Formula	Symmetry	Case	Method	Remark	Result
Pd3Sn2	Ibam	(100) surface	the study of adsorption in HSE06 (starting from r2SCAN's structures)	-	HSE06 adsorption energy of CO -1.575 eV
Pt7VCa2P3	I-4m2, #119	-	r2SCAN	-	density 12.12 g/cm^3; energy relative to the most stable decomposition products -14 meV per atom; energy of cohesion 5.46 eV per atom; N(E_F) 0.39 per eV per atom
Ga4Ni4La3	I-43m, #217	-	r2SCAN	-	cell volume per atom 18.9 Å³ per atom
Zr2Sc6N(0001) surface	P-3m1, #164	-	r2SCAN	-	surface formation energy 1.45 J m⁻²
Pd2CuH2	I4/mmm	(103) surface	RPBE	-	DFT (RPBE) adsorption energy for H* -0.18 eV
Cu2C3S3	P-1	-	r2SCAN	-	formation energy 0.03 eV per atom
Ce3SiI3	I4132, #214	-	r2SCAN	the magnetic order is undecided	magnetic moment 0.00 μB/atom
Ti3ScC4	Pm-3m, #221	-	r2SCAN	-	elastic shear modulus 157 GPa; Young's modulus (Y) 384 GPa